compound & symmetry & system & functional & remark & ideal shear strength (ISS) taken as the first peak in true stress [GPa] \\
\hline
Rh & Fm-3m & in shear on (110) along [1-10], other stresses relaxed & RPBE & the same calculation in r2SCAN missed its lab check; in r2SCAN an instability sets in before the peak & 16.9 \\